First-principles data

## tetragonal ZnTl2F4(100) slab (I4/mmm, tetragonal), slab thickness = 4.1 Å
DFT-PBEsol results
conduction band minimum below the vacuum level: 2.40 eV

## RbTlAu2I4 (I222), (001) surface, 4.3 Å film
DFT-PBEsol results
conduction band minimum below the vacuum level: 3.00 eV

## orthorhombic SnAg2Te3(010) slab (Fdd2, orthorhombic), slab thickness = 13.5 Å
DFT-HSE06 results
conduction band minimum below the vacuum level: 4.55 eV

## orthorhombic Zn2Hg2MgTe5(100) slab (Imm2, orthorhombic), slab thickness = 6.7 Å
DFT-HSE06 results
conduction band minimum below the vacuum level: 3.66 eV

## tetragonal TaHfScO6(100) slab (P4_2nm, tetragonal), slab thickness = 7.2 Å
DFT (LDA) results
conduction band minimum below the vacuum level: 4.55 eV

## rhombohedral BiInCs2I6(10-10) slab (R-3, rhombohedral), slab thickness = 7.7 Å
DFT (LDA) results
conduction band minimum below the vacuum level: 4.22 eV

## orthorhombic BiMnSe2Br(001) slab (Pnma, orthorhombic), slab thickness = 12.7 Å
DFT-PBEsol results
remark: not the ground state
conduction band minimum below the vacuum level: 3.96 eV

## CdAs2 (P21/c), (001) surface, 4.1 Å film
DFT-PBEsol results
conduction band minimum below the vacuum level: 4.51 eV

## tetragonal InCu3Se4(100) slab (I-42m, tetragonal), slab thickness = 5.6 Å
r2SCAN+D4 results
conduction band minimum below the vacuum level: 4.30 eV

## hexagonal La2O3 (P-3m1), (10-11) surface, 8.9 Å film
DFT-r2SCAN results
conduction band minimum below the vacuum level: 0.70 eV
expt.: La2O3 (P-3m1): electron affinity = 1.9 eV

## monoclinic V2MgO2F8 (C2/m, monoclinic), two-dimensional (2D) nanosheet, 2-layer slab
HSE06+D3(BJ) results
conduction band minimum below the vacuum level: 5.70 eV

## Sc2SbAsSTe5, two-dimensional (2D) nanosheet
DFT-PBEsol results
remark: doubtful
conduction band minimum below the vacuum level: 4.55 eV

## monoclinic Ga3In3SSe5 (Cm, monoclinic), two-dimensional (2D) nanosheet, 2-layer slab
r2SCAN+D3(BJ) results
remark: doubtful
conduction band minimum below the vacuum level: 4.15 eV

## MgCN2, (11-20)-cut slab, about 8 Å thick, with cadmium in place of the outermost magnesium
EV93 results
conduction band minimum below the vacuum level: 2.07 eV

## hexagonal HgCaO2(11-20) slab (P6_3/mmc, hexagonal), slab thickness = 3.6 Å
SOGGA results
conduction band minimum below the vacuum level: 2.57 eV

## tetragonal ordered Cs0.2Rb0.8Br(110) slab (I4/mmm, tetragonal), slab thickness = 13.9 Å
optB88-vdW results
conduction band minimum below the vacuum level: 1.90 eV

## monoclinic AgBaSbSe3(010) slab (P2_1/m, monoclinic), slab thickness = 8.5 Å
DFT-HSE06 results
conduction band minimum below the vacuum level: 3.03 eV

## trigonal TlMgCsCl6(11-20) slab (P312, trigonal), slab thickness = 6.6 Å
DFT (LDA) results
conduction band minimum below the vacuum level: 5.30 eV

## tetragonal BeGeSb2(110) slab (I-42d, tetragonal), slab thickness = 4.1 Å
DFT-PBEsol results
conduction band minimum below the vacuum level: 4.48 eV

## orthorhombic AuNaO2(100) slab (Cmcm, orthorhombic), slab thickness = 3.6 Å
r2SCAN+D4 results
conduction band minimum below the vacuum level: 2.98 eV

## Ca2Ta2O7 (C2/m), (110) surface, 10.9 Å film
DFT-PBEsol results
conduction band minimum below the vacuum level: 2.44 eV

## SnGeSeTe (R3m), (11-20) surface, 4.2 Å film
HSEsol results
conduction band minimum below the vacuum level: 3.79 eV

## AlTiTaO6 (P42nm), (100) surface, 9.2 Å film
AM05 results
conduction band minimum below the vacuum level: 5.14 eV

## rhombohedral Ag6TeO6(11-20) slab (R-3, rhombohedral), slab thickness = 10.3 Å
HSE03 results
conduction band minimum below the vacuum level: 4.45 eV

## tetragonal Cu2SrSiS4(100) slab (I-42m, tetragonal), slab thickness = 6.1 Å
HSE03 results
conduction band minimum below the vacuum level: 3.26 eV

## rhombohedral Ga2In3P4Sb(11-20) slab (R3m, rhombohedral), slab thickness = 6.2 Å
DFT-HSE06 results
conduction band minimum below the vacuum level: 4.46 eV

## cubic AlNaFr2Cl6(110) slab (Fm-3m, cubic), slab thickness = 7.3 Å
sX-LDA results
conduction band minimum below the vacuum level: 2.75 eV

## Mg5CdS6, (010) film, about 11 Å thick ({110} on the underlying cubic axes), with Se for the outermost S
DFT (LDA) results
conduction band minimum below the vacuum level: 4.15 eV

## CsAuTeSe2 (C2/c), (001) surface, 3.6 Å film
PBEsol+D3 results
conduction band minimum below the vacuum level: 2.83 eV

## LiAlSe2 (I-42d), (110) surface, 8.3 Å film
DFT-HSE06 results
conduction band minimum below the vacuum level: 2.94 eV

## Zr2Hf3S4Se6, two-dimensional (2D) nanosheet
DFT-HSE06 results
conduction band minimum below the vacuum level: 4.93 eV

## monoclinic SnSrS2(001) slab (P2_1/m, monoclinic), slab thickness = 11.8 Å
HISS results
conduction band minimum below the vacuum level: 1.93 eV